Computed values

HfZrO4 [Pc], Al on Zr's site next to N on O's site, polar orthorhombic phase, Hf and Zr in alternate (001) planes, charge +1, spin 1/2, on the O site with 1 Hf and 2 Zr at a mean 2.11 Å, about C1 symmetry, nucleus: O with 1 N at 1.41 Å, 1 Zr at 2.16 Å and 1 Hf at 2.26 Å, 1.41 Å from the atom with the most spin / r2SCAN on HSE06 geometries / ¹⁷O quadrupolar coupling constant C_Q: -11.8 MHz / Voronoi spin population of the atom: 0.099 electrons